Calculated properties

MoSi2Ta5 (space group P-4m2) | hybrid DFT (HSE06) (remark: doubtful: it includes the strain energy of another functional's geometry) | formation energy from the elements -0.37 eV/atom
BaAgZnAl2 (space group Imm2) | BLYP | DOS within ~0.2 eV of E_F 0.637 states/eV per atom
Ga2NP (space group P-4m2) | SevenNet-l3i5+D3(BJ) (machine-learned potential) | V/N 15.3 Å³/atom
MgN4Y2Zr (space group I-42m) | PBE0 (remark: without LO-TO splitting) | highest optical phonon frequency at Γ 690 cm^-1
Mo2N3V4 (space group C2) | DFT (PBEsol) | V/N 10.8 Å³/atom
Co3Cs2KSe6 (space group C2/m) | PBEsol+U | calculated band gap 0.82 eV
InLaSe2 (space group P2_1/m) | DFT (PBEsol) (remark: doubtful) | static k value 29.2
hcp Ti, under uniaxial strain of -2.4% in the [1-100] direction | DFT (PBEsol) | length of lattice vector a 2.856 Å | unit-cell edge length c 4.618 Å | theoretical density 4.795 g/cm^3 | mean NN distance 2.838 Å | minimum distance from Ti to its nearest neighbors 2.838 Å | longest center-to-vertex distance in the Ti coordination polyhedron 2.928 Å; vs experimental value: unstrained Ti (P63/mmc): density 4.5 g/cm³ (298 K); unstrained Ti (α, hcp, P63/mmc): a = 2.95, c = 4.683 Å
Li3N (space group Pm-3m), under uniaxial strain of -1.5% in the [001] direction | hybrid DFT (HSE06) | calculated band gap 1.68 eV; vs experimental value: unstrained Li3N (P6/mmm): band gap 2.2 eV (300 K)
ordered NiGa0.25Al0.75 (space group P4/mmm) | DFT (PBEsol) | elastic constant C33 220.3 GPa | elastic constant C44 117.2 GPa | isotropic Poisson ratio (VRH) 0.321 | polycrystalline longitudinal elastic wave velocity v_l 6.288 km/s | aggregate shear-wave velocity V_S 3.228 km/s | Debye temperature from elastic constants 473.4 K
Al3AsBP3 (space group Pmm2), (001) biaxial strain, ε = +0.5% | hybrid DFT (HSE06) | calculated band gap 1.48 eV
AlSr2Zn (space group R3m) | DFT (PBEsol) | elastic constant C13 14.58 GPa | elastic constant C33 20.70 GPa | elastic constant C44 6.35 GPa | Drude ħω_p (rms average over x, y and z) 3.677 eV | basal-plane Drude plasma energy ħω_p 3.714 eV | bulk resistivity × MFP, directional mean 16.15 10⁻¹⁶ Ω m²